Computed values

La2Sc3 (space group R-3m, No. 166) by r2SCAN → volume 28.9 Å^3/atom
CaRhZn (space group Pnma) by PET-OMAD-S (machine-learned potential) → volume 18.6 Å^3/atom
CoIn6Bi2 (space group P-62m, No. 189) by r2SCAN+rVV10 → volume 25.0 Å^3/atom
Ba2Mn2Al5In (space group I4/mmm, No. 139) by PET-OMat-S (machine-learned potential) → volume 22.7 Å^3/atom
MnPt2O6 (space group P-31m) by r2SCAN+rVV10 → volume 11.2 Å^3/atom
ordered Ta0.5Nb0.5Pt3 (space group Pmm2, No. 25) by r2SCAN → volume 15.6 Å^3/atom
Sc2Mn2PbSi (space group Imma, No. 74) by r2SCAN+rVV10 → volume 19.4 Å^3/atom
KRb2Ag3O6 (space group P2/m, No. 10) by vdW-DF-C09 → volume 16.6 Å^3/atom
PdAu2Sn4 (space group P-1) by PBEsol → volume 22.6 Å^3/atom
UNi4Pt (space group R3m, No. 160) by rVV10 → volume 14.4 Å^3/atom
Nb5Mo3 (space group P4/mmm) by SevenNet-0 (machine-learned potential) → volume 17.4 Å^3/atom
In2PN (space group Pmc21, No. 26) by MACE-MPA-0+D3(BJ) (machine-learned potential) → volume 19.9 Å^3/atom
La8Sb2SeS5 (space group Fmmm, No. 69) by PET-MAD-S 1.6 (machine-learned potential) → volume 28.1 Å^3/atom
ordered Hf1.5Zr0.5Rh (space group P4/mmm, No. 123) by PET-OMAD-S (machine-learned potential) → volume 18.4 Å^3/atom
Co3NiB4 (space group Pm, No. 6) by r2SCAN → volume 7.7 Å^3/atom
La2PdAs (space group Cmcm, No. 63) by MACE-MPA-0 (machine-learned potential) → volume 28.2 Å^3/atom
Ti2RhPtCuAgAl2 (space group I-4) by PBEsol → volume 14.5 Å^3/atom
Mn8Co3NiAl4 (space group P-43m) by PET-OMat-S (machine-learned potential) → volume 11.7 Å^3/atom
Pt2TiPdSiGe (space group P4mm, No. 99) by PET-OMat-S (machine-learned potential) → volume 16.0 Å^3/atom
NbIr3Si2 (space group P4/mmm) by PBEsol → volume 13.8 Å^3/atom
rhenium ditelluride (space group P-1, No. 2) by HSE06+D3 → volume 25.3 Å^3/atom
Pb8Sn2SeS5Te4 (space group Amm2, No. 38) by PBEsol → volume 28.9 Å^3/atom
TiNb2Ga4 (space group I4/mmm, No. 139) by r2SCAN → volume 16.6 Å^3/atom
AgAl3 (space group P4/nmm) by EAM (force field) → volume 16.6 Å^3/atom